Calculated properties

Calculations on MgCoO3 (space group P-1) with r2SCAN+U yield a volume per atom of 9.4 A^3/atom.